First-principles data

In4B2As5P [P1]
functional: r2SCAN
remark: doubtful: it includes the strain energy of another functional's geometry
formation energy referenced to the Imm2 phases of In2BAs3 and In2BP3: -5.761 meV per atom